Simulation summary

| Formula | Space group | System | Theory | Result |
|---|---|---|---|---|
| Zr$_{3}$AlGe$_{2}$Si$_{3}$(120) slab | Cmcm | - | DFT (r2SCAN) | work function 4.04 eV |
| L12 Ni$_{3}$Ge(111) slab | - | - | DFT (r2SCAN) | surface energy 1.81 J/m² |
| Ag$_{5}$Ga$_{6}$O$_{12}$(112) slab | I$\bar{4}$ | - | DFT (r2SCAN) | surface energy 1.04 J/m² |
| AlAsO$_{4}$ | P2/c | - | hybrid DFT (HSE06) | calculated band gap 4.68 eV |
| ZrBi$_{2}$(112) slab | I4/mcm | - | DFT (r2SCAN) | work function 4.24 eV |
| ordered Hf$_{0.875}$Ti$_{0.125}$O$_{2}$ | P1 | - | DFT (r2SCAN) | volume 11.0 Å³ per atom |
| Ta$_{2}$O$_{5}$(311) slab | C2/m | on: cation | DFT (r2SCAN) | adsorption energy of H2O on a metal or metalloid ion -0.95 eV; adsorption energy of NH3 on a metal or metalloid ion -1.18 eV; adsorption energy of H2O on a metal or metalloid ion less that of NH3 0.23 eV |
| ZrAl$_{2}$(311) slab | Cmmm | - | DFT (r2SCAN) | work function 4.32 eV |